Simulation summary

crystal & system & theory & remark & result \\
\hline
α-cristobalite SiO2(101) with 4.9 single silanols per nm² & surface O atom (bonded to Si, and to Si of the adsorbate; level with the adsorbate-free surface's top heavy atom) beside the adsorbed product of the step O-SiMe2(NMe2)* + HCOOH → O-SiMe2(O2CH)* + HNMe2 (earlier: SiMe2(NMe2)2 binds at O-H and loses NMe2 as HNMe2), coverage 0.61 per nm² & r2SCAN ΔSCF on r2SCAN+rVV10 geometries & its lab check passed, but had no case like this; the product may have lower forms & core-level O 1s binding energy (from the vacuum level of the adsorbate-free surface, calibrated to one measured line) 538.02 eV; core-level O 1s binding-energy shift (relative to the substrate's own line) 0.04 eV; initial-state part of the O 1s shift (relative to the substrate's own line) 0.03 eV; final-state (screening) part of the O 1s shift (relative to the substrate's own line) 0.01 eV \\
HfO₂(-111) (monoclinic, hydroxylated, 2.3 terminal OH nm⁻² + 2.3 bridging OH nm⁻²) & O atom (in ClOS; bonded to S, and to Hf of the surface) of reacted SOCl2 (split into ClOS (on Hf and O) and Cl (on Hf)), at a coverage of 0.76/nm² & HSE06 ΔSCF on r2SCAN+rVV10 geometries & its lab check passed, but had no case like this; other products may be lower & core-level O 1s binding energy (from the vacuum level of the adsorbate-free surface, calibrated to one measured line) 537.89 eV; core-level O 1s binding-energy shift (relative to the substrate's own line) 2.70 eV \\